RbCdInCl6 [P312] | SevenNet-l3i5 (machine-learned potential) | C44 4.19 GPa | polycrystalline Poisson's ratio ν (Hill average) 0.364 | longitudinal sound speed in the polycrystalline material 2.597 km s⁻¹ | speed of sound (shear waves, polycrystal) 1.202 km s⁻¹ | Debye temperature ΘD from the average sound velocity 126.4 K
Mn₃BeO₆ [#146] | PET-OMat-S (machine-learned potential) | C44 30.50 GPa | polycrystalline Poisson's ratio ν (Hill average) 0.296 | longitudinal sound speed in the polycrystalline material 6.813 km s⁻¹ | speed of sound (shear waves, polycrystal) 3.667 km s⁻¹ | Debye temperature ΘD from the average sound velocity 560.1 K
MgCdCaSi₂ [#119] | PET-MAD-S 1.6 (machine-learned potential) | C44 31.63 GPa | polycrystalline Poisson's ratio ν (Hill average) 0.257
V5RuSi2 [P-4m2] | PET-OMAD-S (machine-learned potential) | C44 105.5 GPa | polycrystalline Poisson's ratio ν (Hill average) 0.259 | longitudinal sound speed in the polycrystalline material 7.315 km s⁻¹ | speed of sound (shear waves, polycrystal) 4.171 km s⁻¹ | Debye temperature ΘD from the average sound velocity 593.9 K
NiSr [#194] | SevenNet-0 (machine-learned potential) | C44 15.52 GPa | polycrystalline Poisson's ratio ν (Hill average) 0.343 | longitudinal sound speed in the polycrystalline material 3.541 km s⁻¹ | speed of sound (shear waves, polycrystal) 1.730 km s⁻¹ | Debye temperature ΘD from the average sound velocity 198.0 K
ScAgCd2 [Fm-3m] | hybrid DFT (HSE06) | C44 58.60 GPa | polycrystalline Poisson's ratio ν (Hill average) 0.342
TlAgS [P-6m2] | DFT (PBEsol) | C44 14.09 GPa | polycrystalline Poisson's ratio ν (Hill average) 0.377 | longitudinal sound speed in the polycrystalline material 2.853 km s⁻¹ | speed of sound (shear waves, polycrystal) 1.267 km s⁻¹ | Debye temperature ΘD from the average sound velocity 149.3 K
Ag₃Sc₂Ba [#123] | PET-OMat-S (machine-learned potential) | C44 20.88 GPa | polycrystalline Poisson's ratio ν (Hill average) 0.331 | longitudinal sound speed in the polycrystalline material 3.538 km s⁻¹ | speed of sound (shear waves, polycrystal) 1.778 km s⁻¹ | Debye temperature ΘD from the average sound velocity 205.3 K
Ga₄Ta₂Sc [#139] | MACE-MPA-0 (machine-learned potential) | C44 49.30 GPa | polycrystalline Poisson's ratio ν (Hill average) 0.291 | longitudinal sound speed in the polycrystalline material 4.643 km s⁻¹ | speed of sound (shear waves, polycrystal) 2.522 km s⁻¹ | Debye temperature ΘD from the average sound velocity 324.5 K
B₂Al₅As₄Sb₃ [#160] | MACE-MPA-0 (machine-learned potential) | C44 26.47 GPa | polycrystalline Poisson's ratio ν (Hill average) 0.328 | Vickers hardness predicted by an empirical model 4.313 GPa | longitudinal sound speed in the polycrystalline material 5.136 km s⁻¹ | speed of sound (shear waves, polycrystal) 2.598 km s⁻¹ | Debye temperature ΘD from the average sound velocity 304.8 K
LuHBr2 [P63/mmc] | PET-OMAD-S+D3(BJ) (machine-learned potential) | C44 7.70 GPa | polycrystalline Poisson's ratio ν (Hill average) 0.250
Zn₃RhZr₃Ge₂ [#189] | PET-MAD-S 1.6 (machine-learned potential) | C44 87.18 GPa | polycrystalline Poisson's ratio ν (Hill average) 0.294 | longitudinal sound speed in the polycrystalline material 5.214 km s⁻¹ | speed of sound (shear waves, polycrystal) 2.816 km s⁻¹ | Debye temperature ΘD from the average sound velocity 364.2 K